DFT results

formula & space group & system & method & remark & result \\
\hline
ThCr2Si2-type Fe2TbGe2(100) slab & I4/mmm, tetragonal & slab thickness = 4.0 Å & HSE06 & - & calculated E$_{g}$ 0.00 eV \\
Ga$_{4}$NAsPSb & C2 & - & HSE06 & - & ρ$_{calc}$ 5.454 g/cm3; mean NN distance 2.181 Å; mean bond length at the As site for 4-fold coordination 2.456 Å; mean bond length at the P site for 4-fold coordination 2.378 Å \\
Mg$_{3}$RuZn$_{8}$ & P3m1 & - & r2SCAN & - & a 5.052 Å; c-axis length 8.120 Å \\
Sc$_{2}$Au$_{3}$Ag & - & thin film exposing the (110) face, ca. 12 Å thick, outermost silver exchanged for lithium & PBEsol & - & mean NN distance 2.794 Å; geometric thickness (center to center of the outermost atoms) 10.34 Å; distance from a substituted site to the nearest host atom in the film 2.824 Å \\
SrNiGe$_{2}$ & R$\bar{3}$m & neutral Ge-on-Ni antisite, supercell size: 32 atoms & HSE06 & - & electronic DOS in a window of about ±0.4 eV centered on the Fermi energy 0.245 states/eV per atom \\
Pt$_{12}$PdIn$_{3}$ & P4/mmm & - & SCAN+rVV10 & - & electronic DOS in a window of about ±0.4 eV centered on the Fermi energy 0.788 states/eV per atom \\
Pb3CdSnS5 & R3m & (11-20) surface, 4.1 Å film & r2SCAN & - & ionization potential 5.11 eV \\
CuIrS$_{2}$ (100) & P2/m & t$_{film}$ = 11.8 Å & HSE06 & - & ionization potential 4.31 eV \\
CaLaNi$_{4}$Ge$_{2}$ (11$\bar{2}$0) & P$\bar{6}$m2 & t$_{film}$ = 4.1 Å & r2SCAN & - & work function Φ 3.60 eV \\
AgCu$_{9}$ (100) & C2/m & t$_{film}$ = 8.1 Å & PBEsol & - & work function Φ 4.43 eV \\
ordered Cd$_{0.5}$Hg$_{0.5}$S & Pna2$_{1}$ & P incorporated on the S sublattice (site 2 of 2), 1 in every 16 substituted & HSE06 & doubtful: it includes the strain energy of another functional's geometry & substitution energy 2.42 eV \\
YScSb$_{2}$ & R$\bar{3}$m & Sn incorporated on the Sb sublattice, 1 in every 14 substituted & PBEsol & - & substitution energy 1.18 eV \\
Cs$_{2}$SnBrI$_{3}$ & Immm & neutral vacant I site (2-fold site), supercell size: 35 atoms & r2SCAN+D3(BJ) & doubtful: a label or description may not fit the structure that was computed & calculated maximum gap around the Fermi energy 1.188 eV; calculated highest occupied to lowest unoccupied eigenvalue gap 0.000 eV \\
fluorite-type PtAl$_{2}$ & - & Pd incorporated on the Al sublattice, 1 in every 16 substituted & PBEsol & - & electronic DOS in a window of about ±0.4 eV centered on the Fermi energy 0.400 states/eV per atom \\
V$_{8}$Ru & I4/mmm & Nb incorporated on the vanadium sublattice (next to 2 Ru and 6 V), 1 in every 24 substituted & r2SCAN+rVV10 & - & substitution energy 0.36 eV \\
CaScAsO & Pmma & neutral As-on-Sc antisite, supercell size: 32 atoms & HSE06 & - & calculated maximum gap around the Fermi energy 1.059 eV; calculated highest occupied to lowest unoccupied eigenvalue gap 1.059 eV \\